DFT results

MnCuCo4Sn2 (P4/mmm), -0.75% biaxial strain in the (001) plane; DFT-LDA; magnetic moment per atom 0.60 μB per atom